First-principles data

BaSr$_3$Au$_6$ in Amm2
functional: DFT (LDA)
remark: doubtful: it includes the strain energy of another functional's geometry
enthalpy of mixing ΔH$_{mix}$ from the Cmcm end members Ba$_2$Au$_3$ and Sr$_2$Au$_3$: 19.63 meV per atom